tetragonal ZrO₂, Fe_Zr / r²SCAN (remark: this charge state isn't settled) / distance between Fe and its nearest neighbor O in the +6 charge state 1.67 Å / off-centre displacement of the Fe atom at charge +6 0.85 Å / distance between Fe and its nearest neighbor O in the +5 charge state 1.76 Å / off-centre displacement of the Fe atom at charge +5 0.73 Å / distance between Fe and its nearest neighbor O in the +3 charge state 1.79 Å / off-centre displacement of the Fe atom at charge +3 0.69 Å
hafnon (HfSiO₄), Fe_Si / r²SCAN / distance between Fe and its nearest neighbor O in the -1 charge state 1.82 Å / off-centre displacement of the Fe atom at charge -1 0.00 Å / distance between Fe and its nearest neighbor O in the -2 charge state 1.87 Å / off-centre displacement of the Fe atom at charge -2 0.00 Å / distance between Fe and its nearest neighbor O in the -3 charge state 1.88 Å / off-centre displacement of the Fe atom at charge -3 0.06 Å
wurtzite BeO in P6₃mc, Feᵢ / r²SCAN / distance between Fe and its nearest neighbor O in the +4 charge state 1.79 Å / distance between Fe and its nearest neighbor O in the +1 charge state 1.90 Å / distance between Fe and its nearest neighbor Be in the 0 charge state 1.92 Å / distance between Fe and its nearest neighbor Be in the -2 charge state 1.79 Å / distance between Fe and its nearest neighbor O in the -4 charge state 1.87 Å
B-Ta₂O₅, Fe_Ta / r²SCAN / distance between Fe and its nearest neighbor O in the +1 charge state 1.72 Å / off-centre displacement of the Fe atom at charge +1 0.20 Å / distance between Fe and its nearest neighbor O in the -3 charge state 1.93 Å / off-centre displacement of the Fe atom at charge -3 0.04 Å